DFT results

a Cs3 Mn1 O3(011) slab (P-1) (top layer Cs, then Cs and Cs, from the bulk band edges) was studied in DFT-HSE06 (remark: The ionisation energy lies outside the usual range, so it may be wrong), where its E_vac − E_CBM equals -0.7 eV.
Within RPA+ on r2SCAN's orbitals, Ti migration by the interstitial mechanism in C (diamond-cubic, charge 0) is found to have an Em (3D) of 1.56 eV.